According to revPBE+D3(BJ), tetragonal Zn2HgSeTe2 (space group I-4m2) has a ΔHf of -0.4 eV atom⁻¹.